DFT results

Calculations on Al₇P₂As₂Sb₃ [I4̄m2] with r²SCAN (remark: doubtful) yield a lattice contribution to the thermal conductivity normal to the c axis at 300 K of 37.82 W/m·K.

Calculations on In4P3As [R3m] with r²SCAN (remark: doubtful) yield a lattice contribution to the thermal conductivity normal to the c axis at 300 K of 33.38 W/m·K.

Calculations on MgAg2SnSe4 [I-4] with PBEsol (remark: doubtful) yield a lattice contribution to the thermal conductivity normal to the c axis at 300 K of 0.830 W/m·K.